Computed values

BEEF-vdW gives Ta incorporated on the Hf sublattice (Ta$_{\mathrm{Hf}}$) in Hf$_{3}$Si (space group Pm$\bar{3}$n) (substitution level 1/24) a mean density of states in a window of roughly ±0.4 eV centred on E$_{F}$ of 1.081 states/eV per atom. DFT (r2SCAN) gives P substituting for S (next to 3 Al and 1 Zn) in ZnAl5S8 (space group F-43m) (1 in 32) a mean density of states in a window of roughly ±0.4 eV centred on E$_{F}$ of 0.142 states/eV per atom. DFT (r2SCAN) predicts that Mn$_{2}$AlSi (space group P4/mmm) has a mean density of states in a window of roughly ±0.4 eV centred on E$_{F}$ of 0.720 states/eV per atom, a spin polarisation in the vicinity of the Fermi level of -78.23 % and a maximum local spin moment of 1.441 μ_B. mBEEF gives a neutral W-on-Mo antisite (next to 8 W) in W2Mo5 (space group I4/mmm) (35-atom cell) a mean density of states in a window of roughly ±0.4 eV centred on E$_{F}$ of 0.560 states/eV per atom. DFT-PBEsol predicts that Al incorporated on the Ge sublattice (Al$_{\mathrm{Ge}}$) (6-fold site) in hafnium digermanide (space group C2/c) (substitution level 1/20) has a mean density of states in a window of roughly ±0.4 eV centred on E$_{F}$ of 0.270 states/eV per atom. r2SCAN-L gives Mo2STeSe2 (space group Pm) a mean density of states in a window of roughly ±0.4 eV centred on E$_{F}$ of 0.312 states/eV per atom. SOGGA predicts that Sr substituting for La in LaAuSi (space group P-6m2) (1 in 8) has a mean density of states in a window of roughly ±0.4 eV centred on E$_{F}$ of 0.668 states/eV per atom. DFT (r2SCAN) gives Cd incorporated on the In sublattice (Cd$_{\mathrm{In}}$) in Hf$_{3}$Fe$_{2}$In$_{3}$ (space group P31m) (substitution level 1/9) a mean density of states in a window of roughly ±0.4 eV centred on E$_{F}$ of 0.714 states/eV per atom. DFT-PBEsol gives Ge incorporated on the Co sublattice (Ge$_{\mathrm{Co}}$) in TiCo (space group Pm$\bar{3}$m) (substitution level 1/16) (remark: doubtful) a mean density of states in a window of roughly ±0.4 eV centred on E$_{F}$ of 1.116 states/eV per atom, a spin polarisation in the vicinity of the Fermi level of 6.75 %, a net spin magnetisation per cell of 9.599 μ_B and a maximum local spin moment of 0.818 μ_B. WC predicts that Sr$_{3}$La$_{3}$ScSe$_{8}$ (space group R$\bar{3}$m) has a mean density of states in a window of roughly ±0.4 eV centred on E$_{F}$ of 0.373 states/eV per atom. DFT (r2SCAN) predicts that Ti3Ge (space group Pm-3n) has a mean density of states in a window of roughly ±0.4 eV centred on E$_{F}$ of 1.333 states/eV per atom. r2SCAN+rVV10 predicts that Co5Pt2Pd (space group I4/mmm) has a mean density of states in a window of roughly ±0.4 eV centred on E$_{F}$ of 0.831 states/eV per atom, a spin polarisation in the vicinity of the Fermi level of -70.76 % and a maximum local spin moment of 2.173 μ_B. DFT (r2SCAN) gives Nb on a lattice site (Nb$_{\mathrm{Sn}}$) in α-tin (Nb doping level: 12.5%) a mean density of states in a window of roughly ±0.4 eV centred on E$_{F}$ of 0.552 states/eV per atom. AM05 gives Nb substituting for Si in FeSi2 (space group P4/mmm) (1 in 16) a mean density of states in a window of roughly ±0.4 eV centred on E$_{F}$ of 0.489 states/eV per atom. DFT (LDA) gives In$_{6}$GaSb$_{7}$ (space group C2/m) a mean density of states in a window of roughly ±0.4 eV centred on E$_{F}$ of 0.591 states/eV per atom. HSE03 predicts that ZrTa$_{4}$ (space group I4/m) has a mean density of states in a window of roughly ±0.4 eV centred on E$_{F}$ of 1.167 states/eV per atom. HISS predicts that Pd$_{2}$Ag$_{5}$ (space group P$\bar{1}$) has a mean density of states in a window of roughly ±0.4 eV centred on E$_{F}$ of 0.204 states/eV per atom. r2SCAN+SOC predicts that Pt incorporated on the Pd sublattice (Pt$_{\mathrm{Pd}}$) (9-fold site) in Pd$_{3}$Te$_{2}$ (space group Cmcm) (Pt doping level: 5.56%) has a mean density of states in a window of roughly ±0.4 eV centred on E$_{F}$ of 0.530 states/eV per atom. hybrid DFT (HSE06) predicts that Si substituting for C (next to 2 Cr, 3 Ta and 1 Ti) in Ti2CrTa3C6 (space group P-1) (1 in 12) has a mean density of states in a window of roughly ±0.4 eV centred on E$_{F}$ of 0.234 states/eV per atom, a spin polarisation in the vicinity of the Fermi level of -5.29 %, a net spin magnetisation per cell of 1.561 μ_B and a maximum local spin moment of 1.157 μ_B. DFT (LDA) gives Al incorporated on the Cr sublattice (Al$_{\mathrm{Cr}}$) in β-dichromium nitride (substitution level 1/18) a mean density of states in a window of roughly ±0.4 eV centred on E$_{F}$ of 1.015 states/eV per atom. DFT-PBEsol gives a neutral Pt-on-La antisite defect (Pt$_{\mathrm{La}}$) (site 6 of 7) in La$_{7}$RuPt$_{4}$ (space group Cm) (calculated in a cell of 36 atoms) a mean density of states in a window of roughly ±0.4 eV centred on E$_{F}$ of 0.688 states/eV per atom. DFT (r2SCAN) gives Pb incorporated on the Pt sublattice (Pb$_{\mathrm{Pt}}$) in Pt$_{2}$Sn$_{3}$ (space group P6$_{3}$/mmc) (Pb doping level: 25%) a mean density of states in a window of roughly ±0.4 eV centred on E$_{F}$ of 0.370 states/eV per atom. BEEF-vdW gives PdAu$_{4}$InSn$_{2}$ (space group Pm) a mean density of states in a window of roughly ±0.4 eV centred on E$_{F}$ of 0.327 states/eV per atom. DFT (r2SCAN) predicts that ZrCuSn (space group Pnma) has a mean density of states in a window of roughly ±0.4 eV centred on E$_{F}$ of 0.420 states/eV per atom.